Simulation summary

Ba0.5Pb0.5HfO3/Ba0.5Pb0.5Hf0.5Ti0.5O3 on BaHf0.25Ti0.75O3(001)
functional: a dielectric-dependent hybrid + spin-orbit coupling
remark: this method failed a lab check: barrier for electrons
Ec(Ba0.5Pb0.5Hf0.5Ti0.5O3) - Ec(Ba0.5Pb0.5HfO3): -0.366 eV

InAs/InAs0.25P0.75 on In0.625Al0.375As(110)
functional: HSE06 + spin-orbit coupling
Ec(InAs0.25P0.75) - Ec(InAs): 0.273 eV
Ev(InAs) - Ev(InAs0.25P0.75): 0.439 eV
calculated energy gap of InAs: 0.375 eV
calculated energy gap of InAs0.25P0.75: 1.09 eV

ScOBr on PbBi2Te4
functional: r2SCAN+rVV10 with HSE06 band edges
Ec(ScOBr) - Ec(PbBi2Te4): 1.67 eV

Fe-Ga compound FeGa3 (P4_2/mnm, tetragonal)
functional: r²SCAN
epitaxial strain on InP(001) at the optimal symmetry-conserving lattice match: 4.5 %
minimum matching area on InP(001) within 2% lattice mismatch: 157 Å²
in-plane strain for the best simple symmetry-conserving match to (001)-oriented InP: 4.51 %
lattice mismatch strain with the InP(001) substrate at the best simple match: 4.5 %

I41/amd Sn(100) on I-42d ZnSnAs2(110), fit 3
functional: r2SCAN+rVV10 with HSE06 band edges
remark: this method failed a lab check: a barrier's change between two metals on one substrate
n-SBH: 0.254 eV
p-SBH: 0.389 eV

Pm-3m CoAl(110) on I-42d CuAlTe2(110)
functional: r2SCAN+rVV10 with HSE06 band edges
remark: this method failed a lab check: a barrier's change between two metals on one substrate
n-SBH: 1.31 eV
p-SBH: 0.803 eV

ScAl3(110) deposited on Ru(10-10), fit 4
functional: r2SCAN+rVV10
interface separation energy: 3.94 J/m²
minimum atom–atom distance between film and substrate: 2.42 Å
work function of ScAl3 minus that of Ru: -1.27 eV

R3m MoS2(0001) on R3m GeTe(11-20)
functional: r2SCAN+rVV10
interface separation energy: 0.287 J/m²
minimum atom–atom distance between film and substrate: 3.41 Å
interfacial dipole energy: 0.460 eV

SrO(100)/BaGeO3(001) heterointerface
functional: r2SCAN+rVV10 with HSE06 band edges
Ev(SrO) - Ev(BaGeO3): 2.08 eV
Ec(SrO) - Ec(BaGeO3): 1.35 eV

Fm-3m Au(100) on P-3m1 Pr2O2Se(0001)
functional: r2SCAN+rVV10
minimum atom–atom distance between film and substrate: 2.32 Å
interfacial dipole energy: 1.27 eV

ScSi(010)/TeO2(100), fit 2
functional: r2SCAN+rVV10 with HSE06 band edges
remark: this method failed a lab check: a barrier's change between two metals on one substrate
n-SBH: 1.28 eV
p-SBH: 2.85 eV

RuSe2(100)/tetragonal GeO2(100) heterointerface, fit 2
functional: r2SCAN+rVV10 with HSE06 band edges
Ev(RuSe2) - Ev(GeO2): 2.55 eV
Ec(RuSe2) - Ec(GeO2): 0.0268 eV

Au(100)/Ag2ZnSiO4(010)
functional: r2SCAN+rVV10 with HSE06 band edges
remark: this method failed a lab check: a barrier's change between two metals on one substrate
n-SBH: 0.603 eV
p-SBH: 1.57 eV

SrNb2O6(101) deposited on tetragonal GeO2(100)
functional: r2SCAN+rVV10
interface separation energy: 1.04 J/m²
minimum atom–atom distance between film and substrate: 1.87 Å
interfacial dipole energy: -1.29 eV

Fm-3m ScAs(100) on Fm-3m ScS(100)
functional: r2SCAN+rVV10
interface separation energy: 0.784 J/m²
minimum atom–atom distance between film and substrate: 2.91 Å
work function of ScAs minus that of ScS: 1.52 eV

Ti3Ta/a-Al2O3 interface
functional: r2SCAN with HSE06 band edges
remark: a learned potential made the glass; doubtful
p-SBH: 4.65 eV